## monoclinic Mo$_2$O$_3$(PO$_4$)$_2$ [#11]
r²SCAN + spin-orbit coupling results
spin-splitting energy ΔE (VB): 0.00 meV
valence-band spin-splitting constant: 0.00 eV Å
CB spin splitting: 0.00 meV
spin-splitting strength α in the conduction band: 0.00 eV Å

## YNiZn [Pnma]
r²SCAN results
principal EFG component V$_{zz}$ at the Y site: 3.77 ×10²¹ V/m²
Y quadrupolar asymmetry parameter η$_Q$: 0.27
principal EFG component V$_{zz}$ at the Ni site: 4.67 ×10²¹ V/m²
Ni quadrupolar asymmetry parameter η$_Q$: 0.45
Ni quadrupolar coupling magnitude: 18.3 MHz
highest nuclear quadrupole resonance frequency of nickel: 9.45 MHz